[rSCAN] HfZrSn2Se8, sheet, +1.5% biaxial strain in its plane (remark: doubtful): density of states within about 0.2 eV of the Fermi level = 0.132 states/eV per atom
[GFN1-xTB (tight binding)] InGaPAs [#115], under biaxial strain of -3.6% in the (110) plane: energy relative to the unstrained cell = 17.93 meV/atom, mean in-plane stress, positive in tension = -3.407 GPa
[r²SCAN] Pb2SeTe [#123]: volume = 32.3 Å³/atom
[PBE] Sn3Ge3Si4 [Imm2], -0.75% biaxial strain in the (001) plane: lattice constant a = 4.111 Å, lattice constant b = 4.140 Å, lattice constant c = 29.95 Å, density = 4.472 g/cm³, mean distance to the nearest neighbour = 2.503 Å, shortest distance from Ge to its first shell of neighbours = 2.459 Å